Computed values

r2SCAN+U and HSE06 gives Cs2KCrF6 [Fm-3m] an electronic permittivity of 2.25, an ionic permittivity of 4.08, a refractive index of 1.50, a birefringence of 0.000, a reflectance below the gap of 0.040 and an electronic polarisability of 12.7 Å³ per formula unit.

r2SCAN+U and HSE06 gives FeInF<sub>6</sub> [P-31c] an electronic permittivity of 2.38, an ionic permittivity of 5.00, a refractive index of 1.54, a birefringence of 0.032, a reflectance below the gap of 0.046 and an electronic polarisability of 7.89 Å³ per formula unit.

r2SCAN meta-GGA gives TiRuIrAl [F-43m] an electronic permittivity of 31.1, an ionic permittivity of 18.0, a refractive index of 5.57, a birefringence of 0.000, a reflectance below the gap of 0.484 and an electronic polarisability of 12.1 Å³ per formula unit.

r2SCAN meta-GGA gives Ga<sub>5</sub>As<sub>3</sub>S<sub>3</sub> [Pmm2] an electronic permittivity of 7.90, an ionic permittivity of 3.20, a refractive index of 2.81, a birefringence of 0.115, a reflectance below the gap of 0.226 and an electronic polarisability of 41.8 Å³ per formula unit.

r2SCAN meta-GGA predicts that Zr<sub>2</sub>FePdSb<sub>2</sub> [I-42d] has an electronic permittivity of 18.4, an ionic permittivity of 10.7, a refractive index of 4.28, a birefringence of 0.012, a reflectance below the gap of 0.386 and an electronic polarisability of 24.5 Å³ per formula unit.

r2SCAN+U and HSE06 predicts that NiTa<sub>2</sub>O<sub>6</sub> [P321] has an electronic permittivity of 4.92, an ionic permittivity of 29.8, a refractive index of 2.22, a birefringence of 0.099, a reflectance below the gap of 0.143 and an electronic polarisability of 13.3 Å³ per formula unit.

r2SCAN+rVV10 and HSE06 predicts that La<sub>3</sub>MnGaSe<sub>7</sub> [P6<sub>3</sub>] has an electronic permittivity of 7.42, an ionic permittivity of 10.8, a refractive index of 2.72, a birefringence of 0.028, a reflectance below the gap of 0.214 and an electronic polarisability of 50.0 Å³ per formula unit.

r2SCAN meta-GGA gives Sr<sub>3</sub>Ga<sub>4</sub>O<sub>9</sub> [P-1] an electronic permittivity of 3.13, an ionic permittivity of 6.20, a refractive index of 1.77, a birefringence of 0.019, a reflectance below the gap of 0.077 and an electronic polarisability of 24.0 Å³ per formula unit.